At the r²SCAN+rVV10 level, ZrO2 in the polar orthorhombic phase (space group Pca2_1, No. 29) with uncompensated V_O on 3.12% of O sites ((001)-oriented film under -2% in-plane biaxial strain, Zr32O62 cell, homogeneous polarization reversal in which the polar layers become spacers and the spacers become polar) (remark: not checked against measurements; an electronic state is unsure) shows an energy of the polarization-reversed state with respect to the starting state, for a fixed dopant arrangement of 9.5 meV per formula unit and a switched charge density along c divided by two (Ps) of 61.4 μC cm⁻².

According to LAK on r²SCAN+rVV10 geometries, 2H-MoTe2 (P63/mmc) with Nb on 2% of the Mo sites (2.6×10²⁰ cm⁻³) (bulk layered crystal, periodic array of neutral dopants, at the undoped r2SCAN+rVV10 lattice, no spin-orbit coupling) (remark: the same calculation in HSE06 missed its lab check) has a calculated bandgap shift upon doping, measured between the host-like band edges of -0.018 eV.

At the rev-vdW-DF2 level, MoBr4(ads) → MoBr3(ads) + Br(ads) on Mo(110) at a CH3 precoverage of 7.1 nm⁻² (simulation cell of 1.12 nm² in the surface plane) (remark: this method missed its lab check on clean surfaces' barriers) shows an activation barrier relative to the adsorbed reactant of 0.39 eV and a TS energy vs. gas-phase reactant of -1.26 eV.

At the DFT-r2SCAN level, an O atom (bonded to 3 Ga and 1 Zn; 3.74 Å from the defect) at interstitial H (charge -1; as H on metal; nearest metals Zn at 1.7 Å, Ga at 1.7 Å, Zn at 2.5 Å, Ga at 2.9 Å and Ga at 3.1 Å) in amorphous Ga-Zn oxide (Ga:Zn = 5:1) (remark: such values missed their lab check; a learned potential made the glass; usually not the lowest form at this charge) shows a C_Q(¹⁷O) of 3.57 MHz and a quadrupolar asymmetry parameter ηQ of 0.13.

At the HSE06 on r²SCAN geometries level, α-Ga2O3 (R-3c) with a 3.12% Mo fraction on the Ga sublattice (1.3×10²¹ cm⁻³) (periodically doped with neutral impurities, r2SCAN cell parameters from before doping, excluding SOC) (remark: not checked against measurements) shows a fraction of the conduction band edge state on molybdenum of 0.5 % and a CBM spin splitting (minority − majority) of 0.022 eV.

According to RPBE, orthorhombic Cu3Sn [Pmmn] (Strukturbericht D0_a, b < c < a setting, stretched along [100] under uniaxial stress) has a true stress at 1% tensile strain of 0.82 GPa, a true stress at 2.5% tensile strain of 1.92 GPa, a true stress at 5% tensile strain of 3.31 GPa, a true stress at 7.5% tensile strain of 4.23 GPa, a true stress at 8.8% tensile strain of 4.65 GPa and a true stress at 10% tensile strain of 4.92 GPa.

At the r²SCAN+rVV10//rev-vdW-DF2 level, the reaction Co(iPr-amd)2(g) + 4 SiH3Cl(g) → CoSi2(s) + 2 CH3CH(CH3)NCCH2(g) + 2 SiCl2(g) + 2 CH3CN(g) + C2H4(g) + 9 H2(g) (iPr-amd: N,N'-diisopropylacetamidinate) (remark: this method missed its lab check, putting depositions too far uphill) shows a reaction energy from total electronic energies of 9.21 eV, a Gibbs reaction energy at 200 °C, all gases at 1 bar each of 0.41 eV, a Gibbs reaction energy at 300 °C, all gases at 1 bar each of -1.14 eV and a Gibbs reaction energy at 400 °C, all gases at 1 bar each of -2.70 eV.

According to DFT-HSE06, a Hf atom (bonded to 5 O at 1.90 to 2.12 Å; 2.2 Å from the defect's centre; 1.6 Å into the amorphous HfO2 from the interface) at an O vacancy (charge +2; 0.5 Å into the amorphous In3GaZn2O8 from the interface) in a stack of a-HfO2 on a-In3GaZn2O8 (remark: one small model of the interface; includes a wider rearrangement of the stack) has a ground-state Hf partial charge from intrinsic atomic orbitals of 1.53 e.

At the DFT-r2SCAN level, the O atom (of those within 4 Å) whose 1s level changes most at interstitial H (charge -1) in amorphous Ga2O3 (remark: such values missed their lab check; a learned potential made the glass; some sites aren't minima in HSE06; some sites include a lasting rearrangement of the glass; most sites probably have a lower form) shows an average absolute ¹⁷O quadrupole coupling constant C_Q for 33 sites of 4.69 MHz, a minimum absolute nuclear quadrupole coupling constant C_Q of oxygen-17 among 33 sites of 2.13 MHz, a ¹⁷O C_Q magnitude (max of 33 sites) of 6.43 MHz and a 1σ spread in the magnitude of C_Q(¹⁷O) across 33 sites of 1.06 MHz.

At the DFT-HSE06 level, a phosphorus dopant on a sulfur site in zinc-blende ZnS [F-43m] (remark: not checked against measurements) shows a zero-phonon energy for electron capture at a centre of charge 0 of 2.39 eV, a dFC (electron capture, initial charge state 0) of 0.47 eV, a mean energy of the phonons coupled to electron capture by a center of charge 0 of 32 meV, a lower bound to the Huang-Rhys S factor for electron capture at a centre in charge state 0 of 14.8, a classical electron capture barrier ΔEb (initial charge 0) of 1.98 eV and an Eem (radiative e⁻ capture, initial charge 0) of 1.93 eV.

According to DD-PBE0 on HSE06 geometries, a carbon dopant on a silicon site complexed with a hafnium dopant on a silicon site in β-Si3N4 [P63/m] (spin-1/2 center with charge -1, near-Cs symmetry) has a summed spin population Σρ(C) of 0.63 electrons, a summed spin population Σρ(Hf) of 0.03 electrons, a summed spin population Σρ(N) of 0.22 electrons and a summed spin population Σρ(Si) of 0.12 electrons.

At the harmonic transition-state theory on r²SCAN+rVV10//rev-vdW-DF2 level, the reaction Ru(acac)3* → Ru(CH3C(O)CHC(CH2)O)(acac)2* + H* on Ru(10-15) predosed with 10.6 B per nm² (1.69 nm² cell, acac: acetylacetonate) (remark: the same calculation in rev-vdW-DF2 missed its lab check on clean surfaces' barriers; the surface itself rearranges; the search may have missed a lower arrangement of the layer; may be too fast, as any rise to the separated fragments isn't counted) shows a base-10 logarithm of the reactive sticking coefficient at 300 °C of 0.0.

According to binary-encounter-Bethe (BEB) theory on Hartree-Fock orbitals with an ωB97M-V threshold, gaseous Cu(nacnac)(N2) (name: (N,N'-dimethyl-2,4-pentanediiminato)(dinitrogen)copper) (remark: not checked against measurements) has a σ_max (total electron-impact ionization) of 26.1 Å² and an electron energy at the ionization cross section maximum of 86 eV.

According to DFT-r2SCAN, a beryllium dopant on an indium site complexed with phosphorus on the indium site in zinc-blende InP [F-43m] (charge -1, Cs symmetry, local vibrational mode: the 3rd highest of 13 found about its light atoms) (remark: further local modes may be missing; the cell may be too small) has a wave number within the harmonic approximation of 454 1/cm and a vibrational wavenumber in the harmonic approximation using a cell with 64 sites and a single k point of 452 1/cm.

At the RPBE on rescaled r²SCAN geometries level, a free-standing 0.7 nm thick (001) film of Pt2Si [I4/mmm] (5 atomic layers, both faces Si-terminated, 300 K, current along [110]) (remark: not checked against measurements) shows a G_ball/W (ΔEF = -0.2 eV) of 5.59 G₀/nm, a G_ball/W (ΔEF = -0.1 eV) of 5.84 G₀/nm, a G_ball/W (ΔEF = +0.1 eV) of 6.09 G₀/nm and a G_ball/W (ΔEF = +0.2 eV) of 6.10 G₀/nm.

According to RPBE, Re transport along the Σ9 (221) symmetric [1-10]-tilt grain boundary in face-centered cubic Ir (remark: the same calculation in r2SCAN missed its lab check) has an Em of the substitutional Re–Ir vacancy pair along [1-10] of 1.95 eV, an Em of the substitutional Re–Ir vacancy pair along [11-4] of 1.95 eV, an energy barrier for Re interstitial or interstitialcy migration along [1-10] of 1.61 eV and an energy barrier for Re interstitial or interstitialcy migration along [11-4] of 1.96 eV.

According to r²SCAN+rVV10, ZB GaN containing 8.33% strontium and 8.33% hafnium (cation basis) (fully relaxed, single Ga40Sr4Hf4N48 SQS) has an average volume per cation of 24.41 Å^3.

At the r²SCAN+rVV10 level, a shorted capacitor of wurtzite Zn0.67Mg0.33O (0001) between Mo(110) electrodes (8 cation planes thick, ordered alloy with zigzag chains of the rarer cation, bcc Mo strained to fit the film, single domain) (remark: not checked against measurements; the electrode is strained by up to 5.3%; an interface reacted; carriers spilled into the film in r2SCAN+rVV10, so barriers and fields reflect a pinned band edge, not the interface) shows a zero-field out-of-plane polarisation of the structure at the film centre, referenced to the layered hexagonal structure of 84.3 μC cm⁻² and a mid-film electric displacement of 85.6 μC cm⁻².

At the ωB97M-V/SMD//B3LYP-D4 level, the second transition state in the aqueous cleavage of the Si-O bond of Si(OH)F2-OSi(OH)3 (a cluster model of SiO2) by two HF (3 further explicit waters, etchant at 1 mol/L, its parts already together, associative path; at this point: 3 H transfers) shows a Wiberg bond order (WBO) of the silicon–oxygen bond to the leaving group of 0.66, an intrinsic atomic orbital (IAO) charge on the Si center of 2.03 e and a partial charge on the leaving oxygen from intrinsic atomic orbital analysis of -1.02 e.

At the ωB97M-V/SMD//B3LYP-D4 level, the aqueous cleavage of the Sn-O bond of Sn(OH)3-OSn(OH)2CH3 (a cluster model of a tin-oxo resist) by H2O2 (keeping its O-O bond) (plus 3 explicit H2O, etchant conc. 1 M, route beginning with attachment of the incoming group to the metal) (remark: this method missed its lab check; includes the metal's uptake of water; the metal may hold too few waters; forms with a further bridge, which can be much lower, were left out) shows an E_elec(RC) rel. to isolated reactants of -133.0 kJ mol⁻¹, an Eel(TS1, Sn-O formation) − Eel(separated reactants) of -103.3 kJ mol⁻¹, a second-step (H transfer) transition-state electronic energy relative to the reactants at infinite separation of -107.5 kJ mol⁻¹ and a second-intermediate electronic energy (bond not yet cleaved, incoming non-water group coordinated to the metal, zero at infinitely separated reactants) of -123.4 kJ mol⁻¹.

According to HSE06 (relaxed in HSE06) + transition-state theory with r²SCAN prefactors, oxygen vacancy in amorphous indium–gallium–zinc oxide (In:Ga:Zn atomic ratio 1:1:4) (N = 156 atoms, sample 4) (remark: a learned potential made the glass; not checked against measurements; corrected for the glass's own relaxation) has a lg(D / cm² s⁻¹) at 100 °C for q = +2 of -20.2 and a lg(D / cm² s⁻¹) at 200 °C for q = +2 of -16.2.

At the HSE06 on r²SCAN geometries level, an O atom (bonded to 3 Ga; 3.03 Å from the defect) at an O vacancy holding one H (charge +1; as H on metal; the missing O was bonded to 4 Ga; nearest metals Ga at 1.9 Å, Ga at 2.2 Å, Ga at 2.3 Å, Ga at 2.5 Å and Ga at 3.3 Å) in non-crystalline In-Ga oxide of metal composition In:Ga = 1:5 (remark: such values missed their lab check; a learned potential made the glass) shows a C_Q(¹⁷O) of 5.10 MHz.

At the RPBE//rev-vdW-DF2 level, the breakup of surface-bound SiCl2I into an adsorbed SiCl2 fragment and one iodine adatom on the scandium/silicon-terminated (010) face of ScSi (c the shortest axis, b the longest) (remark: not checked against measurements) shows a reaction energy E_rxn, non-interacting separate adsorbates of -1.13 eV.

At the ωB97M-V//ωB97X-D3(BJ) level, gaseous CoCp(chd) (name: (1,3-cyclohexadiene)(cyclopentadienyl)cobalt) shows a Co 3d weight in the hole orbital created by vertical ionization of 87 %, a C 2p weight in the hole orbital created by vertical ionization of 9 % and an RMS radius of the orbital vacated by vertical ionization of 1.1 Å.